LaGa2Ge2 (P-3m1, no. 164), (11-20) surface, thickness t = 8.8 Å by r2SCAN+SOC (remark: doubtful: it includes the strain energy of another functional's geometry) → surface energy 0.83 J/m²
Ba2OHI (C2/m, no. 12), (100) surface, thickness t = 6.1 Å by DFT-PBEsol → surface energy 0.32 J/m²